crystal & symmetry & case & theory & atomic volume [Å^3/atom] \\
\hline
LuWAs$_3$ & R$\bar{3}$c & P = 8 GPa & PET-OMAD-S (machine-learned potential) & 19.0 \\
Si$_5$Ge$_7$ & Cm & - & LDA & 20.8 \\